Computed values

Si$_{0.5}$Ge$_{0.5}$(100)-(2×1) slab whose dimer atoms each carry one H, surface Si atom (bonded to H, Si and Ge, and to C of the adsorbate; 0.1 Å above the adsorbate-free surface's top heavy atom) beside reacted ZnMe2 (split into CH3Zn (on Ge) and CH3 (on Si)), coverage 0.82 per nm² by r2SCAN+rVV10 (remark: one random arrangement of the alloy; other products may be lower) -> length of the Si–H bond 1.49 Å, bonded Si–Si distance 2.36 Å, length of the Si–Ge bond 2.39 Å, length of the Si-C bond to the adsorbed species 1.88 Å